Simulation summary

Formula & Symmetry & Functional & Relative change in magnetic moment per unit volumetric strain, (dM/M)/(dV/V) & K [GPa] & experimental value \\
\hline
YCoCuSi₂ & I-4m2 & r2SCAN meta-GGA & 0.98 & 130 & - \\
YRhBi₂ & I4/mmm & r2SCAN+rVV10 & 1.45 & 74.7 & - \\
Y₂Sc₂Rh & C2/c & r2SCAN meta-GGA & 1.29 & 52.7 & - \\
TiNi₆Al & P4/mmm & r2SCAN meta-GGA & 1.42 & 209 & - \\
Sc₆Sn₂C & Fm-3m & r2SCAN meta-GGA & 1.55 & 81.4 & - \\
ZrCo₃ & R-3m & r2SCAN meta-GGA & 1.32 & 166 & - \\
CoPt₂Zn & P4/mmm & r2SCAN meta-GGA & 0.26 & 209 & - \\
NiRhIrPd & P4mm & r2SCAN meta-GGA & 4.37 & 241 & - \\
Ti₂InAl & P4/mmm & r2SCAN meta-GGA & 11.4 & 107 & - \\
simple cubic Bi & - & r2SCAN+rVV10 & 6.17 & 49.3 & Bi (R-3m): bulk modulus 31.5 GPa (300 K) \\
CeCo₃B₂ & P6/mmm & r2SCAN meta-GGA & 2.53 & 201 & - \\
GdCuPb & P6₃/mmc & r2SCAN meta-GGA & -0.07 & 67.3 & - \\